We ran MACE-MPA-0 (machine-learned potential) on tetragonal ZrInAl$_2$ [I-4m2] and found that its mean atomic volume is 18.9 Å3/atom.

When cubic ScPdNiGa [F-43m] (same cell size and shape as TiPdNiGa) is calculated with DFT (r2SCAN), the net spin moment is 0.00 μ_B/atom.

We ran HISS on Hf2TiSe4S2 [C2/m] and found that its calculated bandgap is 1.16 eV.

We ran hybrid DFT (HSE06) on Pt2Cu5Ni [I4/mmm] (remark: doubtful: a missing or small moment may come from starting with too little spin, or none) and found that its DOS near E$_F$ (about ±0.4 eV) is 0.401 states/eV per atom, its highest zone-center phonon frequency of the computed cell is 244.3 1/cm and its mixing energy relative to PtNi$_3$ and PtCu$_3$ in the Pm-3m structure is 83.92 meV/atom.

When BSiSbN4 [R3] is calculated with hybrid DFT (HSE06), the calculated bandgap is 4.03 eV.

When cubic Cs$_2$LiAlCl$_6$ [Fm-3m] is calculated with DFT-PBEsol, the mean atomic volume is 24.8 Å3/atom.

When AgIn2AsSe2 [I-4m2] is calculated with hybrid DFT (HSE06), the calculated E$_g$^dir is 0.572 eV.

We ran hybrid DFT (HSE06) on NaBeBi [P63/mmc] and found that its second-order elastic constant C$_{13}$ is 6.98 GPa, its second-order elastic constant C$_{33}$ is 34.44 GPa, its second-order elastic constant C$_{44}$ is 10.79 GPa, its ν$_H$ is 0.217, its speed of sound (longitudinal, polycrystalline) is 3.403 km/s and its transverse sound velocity v$_t$ of the polycrystalline aggregate is 2.047 km/s.

We ran B1WC on LiInO2 [P3m1] (on the lattice of LiTlO2) and found that its calculated E$_g$^dir is 3.408 eV.

We ran PBEsol+D3(BJ) on orthorhombic Zn$_4$S$_2$SeTe [Amm2] and found that its ΔE$_f$ is -0.59 eV/atom.

When hexagonal Sb$_2$Te (ε$_{biax}$ = +3% in the (0001) plane) is calculated with r²SCAN+D3(BJ), the DOS near E$_F$ (about ±0.2 eV) is 0.061 states/eV per atom, the total energy per atom referenced to zero strain is 13.27 meV/atom and the direction-averaged in-plane stress σ$_{ip}$ (positive for tension) is 2.219 GPa.

We ran optPBE-vdW on tetragonal AuZn$_2$AlTe$_4$ [I-42m] (same cell size and shape as AgZn$_2$AlTe$_4$) (remark: without LO-TO splitting) and found that its maximum zone-center phonon frequency (no LO-TO splitting) is 291 1/cm.